Task: estimate the PBEsol result for a tin dopant on a zinc site in Al1 Ca5 Zn2 in Fmmm (1 in 8).
Answer: density of electronic states g(E) within roughly 0.4 eV on either side of the Fermi level 0.867 states/eV per atom

Task: estimate the HSE06 result for Sb substituting for Te (site 3 of 4) in TaMo3S4Te4 in Pm (1 in 8).
Answer: density of electronic states g(E) within roughly 0.4 eV on either side of the Fermi level 0.214 states/eV per atom

Q: What does HSE06 give for an indium dopant on a copper site in Cu1 O2 Sr1 in Cmcm (1 in 8)?
A: The density of electronic states g(E) within roughly 0.4 eV on either side of the Fermi level is 0.146 states/eV per atom.

Q: What does PBEsol give for a neutral platinum vacancy defect (12-fold site) in B2 Ba2 Ca1 Pt7 in C2/m (36-atom cell)?
A: The density of electronic states g(E) within roughly 0.4 eV on either side of the Fermi level is 0.267 states/eV per atom.

Q: What does PBEsol give for a vanadium dopant on a molybdenum site in C5 Mo1 Si3 Ti1 in P3m1 (1 in 4)?
A: The density of electronic states g(E) within roughly 0.4 eV on either side of the Fermi level is 0.302 states/eV per atom.

Q: What does optB88-vdW give for a neutral O vacancy (site 1 of 2) in LiRuO3 in C2/m (30-atom cell)?
A: The density of electronic states g(E) within roughly 0.4 eV on either side of the Fermi level is 0.540 states/eV per atom.

Task: estimate the r²SCAN+SOC result for a neutral gallium-on-rhodium antisite in Ga2 Rh1 Sc4 Zn1 in R-3m (32-atom cell).
Answer: density of electronic states g(E) within roughly 0.4 eV on either side of the Fermi level 0.485 states/eV per atom

Q: What does HSE06 give for a neutral titanium vacancy defect in Cr1 Hf1 N3 Ti1 in P3m1 (24-atom cell) (remark: not the ground state)?
A: The density of electronic states g(E) within roughly 0.4 eV on either side of the Fermi level is 0.143 states/eV per atom, the electron spin polarization in an energy window around E_F is -4.09 %, the M_tot per cell is 10.99 μ_B and the highest spin moment of any atom is 2.576 μ_B.

Task: estimate the r²SCAN result for Fe1 Ge3 Mn5 in P6₃/mcm.
Answer: density of electronic states g(E) within roughly 0.4 eV on either side of the Fermi level 0.560 states/eV per atom, electron spin polarization in an energy window around E_F -41.22 % and highest spin moment of any atom 3.551 μ_B

Task: estimate the HSE06 result for a nitrogen dopant on an oxygen site in Ni2 O1 Ti4 in Fd-3m (1 in 4).
Answer: density of electronic states g(E) within roughly 0.4 eV on either side of the Fermi level 0.393 states/eV per atom, electron spin polarization in an energy window around E_F 26.90 %, M_tot per cell 12.57 μ_B and highest spin moment of any atom 0.576 μ_B

Q: What does PBEsol give for a neutral platinum-on-gallium antisite (site 3 of 3) in Cu1 Ga4 Pt3 Y2 in P-4m2 (30-atom cell) (remark: doubtful: it relaxed to a cell whose proportions differ from the given one's by over 8%)?
A: The density of electronic states g(E) within roughly 0.4 eV on either side of the Fermi level is 0.521 states/eV per atom.

Q: What does v2-sregTM give for a neutral palladium vacancy defect (site 2 of 5) in ordered Zr₀.₂₅Ti₀.₇₅Pd₃ in P4/mmm (32-atom cell)?
A: The density of electronic states g(E) within roughly 0.4 eV on either side of the Fermi level is 0.833 states/eV per atom.

Task: estimate the MS-PBEl result for a germanium dopant on a phosphorus site (next to 1 Al and 3 Ga) in Al3 Ga2 N3 P2 in R3m (1 in 8).
Answer: density of electronic states g(E) within roughly 0.4 eV on either side of the Fermi level 0.099 states/eV per atom

Task: estimate the r²SCAN+rVV10 result for Co1 Nb1 Ta1 in Fmmm.
Answer: density of electronic states g(E) within roughly 0.4 eV on either side of the Fermi level 0.893 states/eV per atom

Task: estimate the LDA result for Co1 Ge1 Ti1 in Pnma.
Answer: density of electronic states g(E) within roughly 0.4 eV on either side of the Fermi level 0.767 states/eV per atom

Task: estimate the r²SCAN+SOC result for a neutral silver vacancy defect (next to 7 Ag, 2 Au and 2 Zn) in Ag7 Au3 Zn1 in P3 (33-atom cell).
Answer: density of electronic states g(E) within roughly 0.4 eV on either side of the Fermi level 0.254 states/eV per atom

Q: What does r²SCAN give for a neutral nickel vacancy defect (next to 3 Ge) in ordered LaNiGe₀.₅Si₀.₅ in P-6m2 (24-atom cell)?
A: The density of electronic states g(E) within roughly 0.4 eV on either side of the Fermi level is 0.829 states/eV per atom.

Q: What does HSE06 give for Co1 Rh1 in P3m1?
A: The density of electronic states g(E) within roughly 0.4 eV on either side of the Fermi level is 0.464 states/eV per atom, the electron spin polarization in an energy window around E_F is -33.96 % and the highest spin moment of any atom is 2.424 μ_B.

Task: estimate the MVS result for a neutral palladium-on-hafnium antisite in Fe4 Hf1 Pd1 in F-43m (24-atom cell).
Answer: density of electronic states g(E) within roughly 0.4 eV on either side of the Fermi level 0.682 states/eV per atom, electron spin polarization in an energy window around E_F -56.16 %, M_tot per cell 41.84 μ_B and highest spin moment of any atom 2.769 μ_B

Q: What does PBEsol give for Cr3 Hf2 Mn1 in R-3m?
A: The density of electronic states g(E) within roughly 0.4 eV on either side of the Fermi level is 0.837 states/eV per atom.

Q: What does vdW-DF-cx give for Co3 Mn2 Ni2 Pt1 in Cmmm?
A: The density of electronic states g(E) within roughly 0.4 eV on either side of the Fermi level is 1.530 states/eV per atom, the electron spin polarization in an energy window around E_F is -3.71 % and the highest spin moment of any atom is 3.022 μ_B.

Q: What does HSE06 give for an arsenic dopant on a tin site in Mo1 Nb6 Sn1 in Pm-3 (1 in 4)?
A: The density of electronic states g(E) within roughly 0.4 eV on either side of the Fermi level is 0.556 states/eV per atom.

Q: What does PBEsol give for S substituting for P (5-fold site) in Ca2Ni4ZnP3 in C222 (1 in 9)?
A: The density of electronic states g(E) within roughly 0.4 eV on either side of the Fermi level is 0.541 states/eV per atom.

Q: What does PBEsol give for a neutral platinum vacancy defect (next to 2 Al and 10 Pt) in Al1 Pt7 in Fm-3m (32-atom cell)?
A: The density of electronic states g(E) within roughly 0.4 eV on either side of the Fermi level is 0.971 states/eV per atom.

Task: estimate the HSE06 result for Ge substituting for Ga in Ti4GaSn in P-6m2 (1 in 6).
Answer: density of electronic states g(E) within roughly 0.4 eV on either side of the Fermi level 0.523 states/eV per atom

Task: estimate the PBEsol result for Cu substituting for Co (next to 12 Co) in Co23B6 in Fm-3m (1 in 23).
Answer: density of electronic states g(E) within roughly 0.4 eV on either side of the Fermi level 1.004 states/eV per atom, electron spin polarization in an energy window around E_F -52.39 %, M_tot per cell 26.5 μ_B and highest spin moment of any atom 1.948 μ_B

Q: What does PBEsol give for a neutral Sn-on-Pd antisite in PdNi2Sn4 in R-3m (28-atom cell)?
A: The density of electronic states g(E) within roughly 0.4 eV on either side of the Fermi level is 0.373 states/eV per atom.

Task: estimate the PBEsol result for a carbon dopant on a nitrogen site (site 3 of 6) in ordered Zr₀.₅Ti₀.₅N in P4mm (1 in 24).
Answer: density of electronic states g(E) within roughly 0.4 eV on either side of the Fermi level 0.389 states/eV per atom

Task: estimate the TM result for As3 La8 Pt1 Te4 in R-3m.
Answer: density of electronic states g(E) within roughly 0.4 eV on either side of the Fermi level 0.605 states/eV per atom

Task: estimate the r²SCAN result for Al6 Cu5 Rh1 in Cmmm.
Answer: density of electronic states g(E) within roughly 0.4 eV on either side of the Fermi level 0.174 states/eV per atom

Task: estimate the r²SCAN+SOC result for Al substituting for Ge (site 2 of 7) in Sn3Ge7Si6 in Cm (1 in 14).
Answer: density of electronic states g(E) within roughly 0.4 eV on either side of the Fermi level 0.096 states/eV per atom

Q: What does r²SCAN give for La6 Ru2 Zn1 in C2/m?
A: The density of electronic states g(E) within roughly 0.4 eV on either side of the Fermi level is 0.953 states/eV per atom.